When a Ti–O defect pair (Ti_{Hf}–O_{i}) in monoclinic hafnium oxide in P2_1/c, no. 14 (charge +1, spin 1/2, about C1 symmetry, nucleus: O with 3 Hf at 2.06 to 2.12 Å and 1 O at 2.22 Å, 2.22 Å from the atom with the most spin) is calculated with r2SCAN on HSE06 geometries, the ¹⁷O quadrupole coupling constant is -1.79 MHz and the local spin population from Voronoi analysis is 0.175 electrons.